Calculated properties

Compound  Case  Functional  Remark  Bader charge on the reacting Zn atom in the transition state [e]  Bader charge on the reacting C atom in the transition state [e]  Bader charge on the reacting H atom in the transition state [e]
hydroxylated wurtzite ZnO(0001), with 5.6 bridging OH per nm²  reaction O-ZnEt* + H2O2 → O-Zn(OEt)* + H2O (oxidant's insertion; following O-H* + ZnEt2 → O-ZnEt* + C2H6; the grafted Zn is bonded to one O and one OH of the surface), 1.08 nm² cell  r2SCAN+rVV10  other bonds change too; the polar slab has an unscreened field; the saddle covers only a later part of the step  1.23  0.08  0.62